C18H26CuN4O8S2 [P-1] / r2SCAN+rVV10 / elastic tensor component C11 22.9 GPa / elastic tensor component C12 12.3 GPa / elastic tensor component C13 15.2 GPa / elastic tensor component C22 50.5 GPa / elastic tensor component C23 15.0 GPa / elastic tensor component C33 31.7 GPa